Simulation summary

amorphous In-Ga-Zn oxide (In:Ga:Zn = 2:1:1), In atom (bonded to 5 O; 2.94 Å from the defect) at an O vacancy holding two H (charge +2; as one H on metal and a hydroxyl; the missing O was bonded to 2 Ga and 1 Zn; nearest metals Ga at 1.8 Å, Ga at 1.9 Å, Zn at 2.1 Å, Ga at 2.5 Å and Ga at 3.7 Å) by r²SCAN (remark: such values missed their lab check, which had only other elements; a learned potential made the glass) => quadrupole coupling C_Q of ¹¹⁵In 206 MHz, field-gradient asymmetry η 0.28
amorphous Si4O5N2, one Ne atom, at one cell's lowest site, centred 2.85 Å from the nearest atom of the undisturbed glass, closest contact Ne to O 2.87 Å by r2SCAN on r2SCAN+rVV10 geometries (remark: not checked against measurements; a learned potential made the glass) => solution energy (from the free gas, negative if bound) -0.05 eV
CHCHCCH/Cu(111) adsorption system by rev-vdW-DF2 => shortest bond from adsorbate C to surface Cu 2.00 Å, C-H bond length within the adsorbate 1.10 Å, longest C-C bond length within the adsorbate 1.43 Å
CH2CHCH2O adsorbed on Co(0001) by rev-vdW-DF2 => shortest bond from adsorbate C to surface Co 2.02 Å, shortest bond from adsorbate O to surface Co 1.96 Å, longest C-H bond length within the adsorbate 1.13 Å, longest C-C bond length within the adsorbate 1.52 Å, C-O bond length within the adsorbate 1.46 Å
wurtzite AlN with Mg on 25% of the cation sites and Ti on 25% of the cation sites, stress-free, one quasi-random Al24Mg12Ti12N48 cell, uniform polarization reversal through the layered hexagonal structure by HSE06 on r2SCAN+rVV10 geometries (remark: not checked against measurements; probably an upper bound) => switching barrier 47.4 meV per formula unit
polar orthorhombic HfO2 (space group Pca2_1) with 3.12% of the cations replaced by Sc and 3.12% by Ta, fully relaxed, one Hf30ScTaO64 special quasirandom structure (SQS), single-domain, x_1 along the long axis and x_3 along P, with P referenced to fluorite by r²SCAN (remark: not checked against measurements) => piezoelectric constant d33 -1.5 pm/V, piezoelectric constant d31 -4.0 pm/V, piezoelectric constant d32 -1.7 pm/V, piezoelectric constant d15 -3.4 pm/V, piezoelectric constant d24 6.6 pm/V, piezoelectric constant d33,f of a clamped film (along c) -3.12 pm/V
hydroxylated α-Al2O3(0001), with 15.3 bridging OH per nm², C atom (in C7H9Ru; bonded to 2 H and 2 C) of the adsorbed product of the step O-H* + Ru(EtCp)2 → O-Ru(EtCp)* + EtCpH, coverage 0.73 per nm² by HSE06 ΔSCF on r2SCAN+rVV10 geometries (remark: its lab check passed, but had no case like this; the product may have lower forms) => core-level C 1s binding energy (from the vacuum level of the adsorbate-free surface, calibrated to one measured line) 289.51 eV
H/Si(110) surface, H-covered everywhere but the reaction site, reaction GeCl2(g) → GeCl2* (addition to dangling bonds; the Ge atom bridges the two sites) at two bonded surface atoms (bare Si and bare Si), surface cell area 1.25 nm² by HSE06-D3(BJ)//r2SCAN+rVV10 (remark: not checked against measurements; one of the step's bonds has already formed) => adsorption energy before reaction (negative if bound) -1.06 eV
bixbyite In2O3 (space group Ia-3), vacancy of In, charge +2, spin 3/2, on the In site with 6 O at a mean 2.19 Å, about C2 symmetry, nucleus: In with 5 O at 2.10 to 2.19 Å, 4.57 Å from the atom with the most spin, mean of 2 alike by HSE06 (remark: a lower, rearranged state exists; the state is in doubt; the ground state is unsure; the isotropic part lacks core polarization) => isotropic ¹¹⁵In hyperfine coupling a -9.80 MHz, axial ¹¹⁵In hyperfine coupling b (A∥ = a + 2b) 0.28 MHz
Ti-alloyed polar Pca2₁ HfO2 with Ti on 9.38% of cation sites, zero pressure, single Hf29Ti3O64 SQS realization, uniform (no nucleation or domain walls) switching via Pbcm with through-plane O displacement past the cations by r2SCAN+rVV10 => mean travel of the anions relative to the cations 0.705 Å, effective charge of an anion over its travel -2.04 e
C on an interstitial site of the asymmetric 53° grain boundary (12,-10,-2,3)/(-4,-6,10,13) of hcp Ru, 123 sites prescreened with a machine-learned potential, this one at rank 37 from the most stable, 0.77 solute atoms per square nanometre by LAK + Landauer transport (remark: the same calculation in r2SCAN missed its lab check on pure metals' clean boundaries) => specific resistance added to the clean boundary's -0.016 fΩ m², specific resistance 0.779 fΩ m², mean electron reflection probability (incident from the (12 -10 -2 3) grain) 51.7 %, mean electron reflection probability (incident from the (-4 -6 10 13) grain) 59.0 %, Landauer conductance per area 0.7097 ×10¹⁵ S/m²
IGZO (ZnInGaO4) (space group R3m, no. 160), site disorder neglected by PBEsol => on-site force constant of Zn (softest direction) 10.0 eV/Å², on-site force constant of Zn (intermediate direction) 10.0 eV/Å², on-site force constant of Zn (stiffest direction) 10.7 eV/Å²